DFT results

crystal, case, theory, remark, result
an O vacancy near the interface of amorphous La2O3 on amorphous SiO2, "2.4 Å into the amorphous La2O3 from interface 1, at a site bonded to 3 La", HISS, one site in one model; not converged with the cell's size; a broken-symmetry spin state; the same calculation in HSE06 missed its lab check, "Hubbard U of the defect level, U_eff, with q = -1 as the middle charge state 0.39 eV"
O_i point defect near the interface of a-HfO₂ on a-In₂O₃, "at a depth of 2.3 Å in amorphous In₂O₃ from interface 2, bonded to 1 In + 1 O for q = +2 and to 3 In for q = -2", HSE06, one site in one model; the defect moves or rebonds away from this site; not converged with the cell's size; its depth differs with its charge; this method missed its lab check, "Hubbard U of the defect level, U_eff, with q = 0 as the middle charge state 0.86 eV; Hubbard U of the defect level, U_eff, with q = -1 as the middle charge state -0.55 eV"
an As vacancy near the interface of pseudomorphic Al0.25Ga0.75As on GaAs(001), "2.1 Å into the Al0.25Ga0.75As from interface 1, at a site bonded to 1 Al + 3 Ga", HISS, one site in one model; the same calculation in HSE06 missed its lab check, "Hubbard U of the defect level, U_eff, with q = +2 as the middle charge state -0.21 eV; Hubbard U of the defect level, U_eff, with q = +1 as the middle charge state 0.95 eV"
near-interface V_Si in a SiO₂/Si₀.₇₅Ge₀.₂₅(110) stack (Si₀.₇₅Ge₀.₂₅ strained to Si), "0.8 Å from interface 2 on the Si₀.₇₅Ge₀.₂₅ side, at a site with 1 O and 3 Si nearest neighbours", r2SCAN, one site in one model; includes a wider rearrangement of the stack; not converged with the cell's size; the same calculation in HSE06 missed its lab check, "Hubbard U of the defect level, U_eff, with q = -1 as the middle charge state 0.56 eV"
V_O defect in the interface region of SiO₂ on Ge(001), "d = 0.4 Å into Ge from interface 2, 2 bonded Ge neighbours", HSE06, one site in one model; this method missed its lab check, "Hubbard U of the defect level, U_eff, with q = -1 as the middle charge state -1.37 eV"
V_O near the Al₂O₃/GaAs(001) interface (Ga-terminated GaAs), "1.3 Å into the amorphous Al2O3 from interface 2, the lower cation-terminated (001) face of GaAs against Al2O3, at a site bonded to 2 Al + 1 Ga", r2SCAN, one site in one model; not converged with the cell's size; a lower structure may be missing; the same calculation in HSE06 missed its lab check, "Hubbard U of the defect level, U_eff, with q = +1 as the middle charge state 0.14 eV"
single N-for-O substitution in an amorphous oxide with cation composition In:Ga:Zn = 2:3:1, O site originally coordinated by two Ga at 1.81 and 1.87 Å and one In at 2.25 Å, r2SCAN, "a learned potential made the glass; not checked against measurements, and a related check on crystals missed; a single hole may be bound too weakly; one site in one model", effective correlation energy U -0.70 eV
interstitial-type O defect near the interface of a monoclinic HfO₂(001) layer on non-crystalline SiO₂, "5.2 Å from interface 2 on the a-SiO₂ side, q = +1: 1 O + 2 Si neighbours, q = -2: 2 Si neighbours", TASK, one site in one model; the defect moves or rebonds away from this site; not converged with the cell's size; the same calculation in HSE06 missed its lab check, "Hubbard U of the defect level, U_eff, with q = -1 as the middle charge state -0.37 eV"
N on O's site near the interface of amorphous SiO2 on amorphous InGaZnO4, "3.0 Å into the amorphous InGaZnO4 from interface 1, at a site bonded to 1 Ga + 1 In + 2 Zn", HSE06, one site in one model; includes a wider rearrangement of the stack; not converged with the cell's size; its depth differs with its charge; this method missed its lab check, "Hubbard U of the defect level, U_eff, with q = +1 as the middle charge state 1.29 eV; Hubbard U of the defect level, U_eff, with q = 0 as the middle charge state -0.78 eV"
Si on C's site near the interface of nitrided SiO2 on 4H-SiC(11-20), "2.1 Å into the 4H-SiC from interface 2, at a site bonded to 4 Si", HSE06, one site in one model; this method missed its lab check, "Hubbard U of the defect level, U_eff, with q = +1 as the middle charge state 0.28 eV"
Ga-site vacancy close to the interface of Si₃N₄ on the polar Al₀.₂₅Ga₀.₇₅N faces, "3.2 Å deep in Al₀.₂₅Ga₀.₇₅N, measured from interface 1 (metal-polar (0001) face of Al₀.₂₅Ga₀.₇₅N against Si₃N₄), 4 N neighbours", HSE06, one site in one model; the defect moves or rebonds away from this site; includes a wider rearrangement of the stack; a broken-symmetry spin state; this method missed its lab check, "Hubbard U of the defect level, U_eff, with q = +2 as the middle charge state -0.25 eV; Hubbard U of the defect level, U_eff, with q = +1 as the middle charge state 0.03 eV"
"V_In near the In₀.₅Ga₀.₅As/InP(001) interface, with the In₀.₅Ga₀.₅As pseudomorphic", "depth 8.1 Å in In₀.₅Ga₀.₅As from interface 1, 4 As nearest neighbours", HSE06, one site in one model; this method missed its lab check, "Hubbard U of the defect level, U_eff, with q = -2 as the middle charge state 0.24 eV"
O_i point defect near the interface of a-ZrO₂ on a-Al₂O₃, "site in a-ZrO₂ at 3.2 Å from interface no. 2, bound to 2 O in the +2 state and to 3 Zr in the -2 state", HSE06, one site in one model; its depth differs with its charge; this method missed its lab check, "Hubbard U of the defect level, U_eff, with q = +1 as the middle charge state 0.11 eV"
H_i near the interfaces of HfO₂ with a SiO₂ interlayer on Si(001), "4.8 Å on the HfO₂ side of interface 2, the first interface of SiO₂ with HfO₂, bonds to 1 O (q = +1), to 3 Hf (q = -1)", HISS, "one site in one model; the H stays a proton, with its electrons on the stack's own atoms; the same calculation in HSE06 missed its lab check", "Hubbard U of the defect level, U_eff, with q = 0 as the middle charge state -2.72 eV"
N vacancy near the interface of SiO₂ on the polar faces of Al₀.₂₅Ga₀.₇₅N, "5.9 Å into the Al₀.₂₅Ga₀.₇₅N from interface 2 (N-face (0001̄) Al₀.₂₅Ga₀.₇₅N against SiO₂), site bonded to 2 Al + 2 Ga", r2SCAN, one site in one model; the same calculation in HSE06 missed its lab check, "Hubbard U of the defect level, U_eff, with q = 0 as the middle charge state 0.30 eV"
N on O's site in amorphous In-Ga oxide (In:Ga = 1:5), "at an O site originally bonded to Ga at 1.84 Å, Ga at 1.91 Å, Ga at 1.95 Å", HSE06, "a learned potential made the glass; not checked against measurements, and a related check on crystals missed; a single hole may be bound too weakly; one site in one model", effective correlation energy U 0.03 eV
near-interface Zn_Al in an a-Al₂O₃/a-InGaZnO₄ stack, "z = 0.0 Å into a-InGaZnO₄ (z = 0 at interface 1), bonding neighbors: 5 O", HISS, one site in one model; involves a charge at which the stack's own anions bond to each other; the same calculation in HSE06 missed its lab check, "Hubbard U of the defect level, U_eff, with q = 0 as the middle charge state -0.77 eV"
interstitial O near the interface of SiO2 on Si0.5Ge0.5(001) strained to Si, "0.1 Å into the Si0.5Ge0.5 from interface 1, bonded to 2 Si at charge 0, bonded to 2 Si at charge -2", r2SCAN, one site in one model; its rebonding leaves an atom further out short of a bond; the same calculation in HSE06 missed its lab check, "Hubbard U of the defect level, U_eff, with q = -1 as the middle charge state -2.57 eV"
a Ga vacancy near the interface of SiO2 on GaN(1-100), "6.2 Å into the GaN from interface 2, at a site bonded to 4 N", HSE06, one site in one model; this method missed its lab check, "Hubbard U of the defect level, U_eff, with q = -1 as the middle charge state 0.54 eV; Hubbard U of the defect level, U_eff, with q = -2 as the middle charge state 0.47 eV"
V_O near the a-Al₂O₃/a-SiO₂ interface, "z = 3.2 Å into a-Al₂O₃ (z = 0 at interface 2), bonding neighbors: 3 Al", TASK, one site in one model; not converged with the cell's size; the same calculation in HSE06 missed its lab check, "Hubbard U of the defect level, U_eff, with q = 0 as the middle charge state 2.52 eV"
H interstitial near the amorphous Al₂O₃/bixbyite In₂O₃(001) interface, "0.9 Å into the bixbyite In2O3 from interface 1, bonded to 1 O at charge +1, bonded to 1 Al + 1 In at charge -1", r2SCAN, one site in one model; includes a wider rearrangement of the stack; its depth differs with its charge; the same calculation in HSE06 missed its lab check, "Hubbard U of the defect level, U_eff, with q = 0 as the middle charge state -3.89 eV"
interstitial O near the interface of amorphous HfO2 on amorphous Al2O3, "3.2 Å into the amorphous HfO2 from interface 2, bonded to 1 Al + 1 Hf + 1 O at charge +2, bonded to 1 Al + 2 Hf at charge -2", r2SCAN, one site in one model; the same calculation in HSE06 missed its lab check, "Hubbard U of the defect level, U_eff, with q = 0 as the middle charge state 0.85 eV"
near-interface Si_Hf in an a-HfO₂/a-In₃GaZn₂O₈ stack, "z = 2.5 Å into a-HfO₂ (z = 0 at interface 1), bonding neighbors: 8 O", HISS, one site in one model; involves a charge at which the stack's own anions bond to each other; not converged with the cell's size; the same calculation in HSE06 missed its lab check, "Hubbard U of the defect level, U_eff, with q = +3 as the middle charge state -0.36 eV; Hubbard U of the defect level, U_eff, with q = +2 as the middle charge state 1.47 eV; Hubbard U of the defect level, U_eff, with q = +1 as the middle charge state -0.89 eV"
N on O's site near the interface of amorphous HfO2 on amorphous InGaZn4O7, "0.7 Å into the amorphous HfO2 from interface 2, at a site bonded to 3 Hf", HSE06, one site in one model; not converged with the cell's size; this method missed its lab check, "Hubbard U of the defect level, U_eff, with q = 0 as the middle charge state -0.38 eV"